formula & system & functional & remark & spin-orbit-induced change in the band-filling energy E$_v$ − E$_F$ of the undoped host at equivalent rigid-band hole doping [eV] \\
\hline
GaSb (F-43m) with Ge on 6.25% of the Sb sites (1.1×10²¹ cm⁻³) & periodic array of neutral dopants, at the undoped r2SCAN+rVV10 lattice & DFT-r2SCAN & not checked against measurements & 0.197 \\